Computed values

Within PBEsol, Cu incorporated on the Co sublattice (14-fold site) in Al5Co6Ge (space group Cmmm) (8.33% Cu) is found to have a density of electronic states g(E) within roughly 0.4 eV on either side of the Fermi level of 0.548 states/eV per atom, a degree of spin polarisation around EF of 11.26 %, a net spin magnetization integrated over the cell of 2.503 μB and a maximum atom-resolved spin moment of 0.378 μB.
Within HISS, a neutral vacancy on the Pd sublattice (4-fold site) in Ga4AuPd3Ca2 (space group P-4m2) (30-atom cell) is found to have a density of electronic states g(E) within roughly 0.4 eV on either side of the Fermi level of 0.388 states/eV per atom.
the (100) CdCa2Sb2 surface (space group Cmc2_1) (9.2 Å film) was studied in HSE06, where its EA equals 3.20 eV.
Within PBEsol, F substituting for O (site 4 of 4) in BaRuO4 (space group P21/c) (1 in 16) is found to have a ΔE_sub of -0.68 eV.
NbCs2Cl4Br2 (space group I4/mmm) was studied in SG4, where its volume per atom equals 32.3 Å³/atom.
Br incorporated on the Cl sublattice (next to 1 Cu) in CuPdCs2Cl6 (space group I4/mmm) (1 in 24) was studied in PBEsol, where its density of electronic states g(E) within roughly 0.4 eV on either side of the Fermi level equals 0.220 states/eV per atom.
Within HSE06, Pt incorporated on the Ru sublattice in IrRuSrSi2 (space group I-4m2) (1 in 5) is found to have a ΔE_sub of -0.50 eV.
The (100) surface of Rh2AgGa2 (space group P4/mbm) (3.5 Å film) was studied in PBEsol, where its surface energy σ equals 1.73 J/m^2.